Calculated properties

With HSE06 hybrid DFT, we obtain for trigonal PuMgKBr6 in P-31c a computed energy gap of 3.41 eV.

Calculations on cubic GaAuHf in F-43m with r2SCAN meta-GGA yield a volume per atom of 20.1 Å³/atom.

Calculations on triclinic Au3Cu2Pt2 in P-1 with r2SCAN meta-GGA yield an ε2^inter(3 eV) of 10 and an ε2^inter(5 eV) of 5.5.

With r2SCAN+rVV10, we obtain for triclinic C26H14F4I2N6 in P-1 a computed Eg^dir (with SOC) of 3.02 eV.

With r2SCAN meta-GGA, we obtain for orthorhombic AlZn2AuLa in Imm2 a plasma energy of 4.72 eV, a root-mean-square Fermi velocity of 5.71 ×10⁵ m/s, a ρ·λ of 13.7 ×10⁻¹⁶ Ω m², a ħω_p,min of 4.05 eV, a max. plasma freq. of 5.12 eV and a ρ0λ along the best axis of 11.5 ×10⁻¹⁶ Ω m².

Calculations on rhombohedral RuY3O6 in R-3 with r2SCAN meta-GGA yield an elastic constant C11 of 317 GPa, an elastic constant C12 of 135 GPa, an elastic constant C13 of 116 GPa, an elastic constant C33 of 214 GPa, an elastic constant C44 of 81.3 GPa and an elastic constant C14 of -0.3 GPa.

With r2SCAN meta-GGA, we obtain for orthorhombic Al5Ge in Cmmm a volume per atom of 16.2 Å³/atom.

Calculations on monoclinic RhMnTe4 in P2/m with r2SCAN+rVV10 yield a Mn 3d projected DOS at the Fermi level (states/eV per Mn atom) of 0.16, a Rh 4d projected DOS at the Fermi level (states/eV per Rh atom) of 0.28, a Te 5s projected DOS at the Fermi level (states/eV per Te atom) of 0.009 and a Te 5p projected DOS at the Fermi level (states/eV per Te atom) of 0.39.